Computed values

At the r²SCAN level, the (11-20) surface of InBP2 in R3m (7.3 Å film) shows an ionization energy of 5.17 eV.